Calculated properties

Mg4Si3GeP2As6 (P1) by HSE06 -> E_mix (ref. Mg2Si2PAs3 and Mg2Ge2PAs3, both C2) 0.581 meV atom⁻¹